CoPSe (Pbca): calculated and measured properties

Density. Calculations give 6.352 g/cm³ with r2SCAN, 6.422 g/cm³ with HSE06, 6.56 g/cm³ with PBEsol and 6.41 g/cm³ with r²SCAN+rVV10. In the lab it is 6.39 g/cm³ (pararammelsbergite type, 298 K, X-ray density).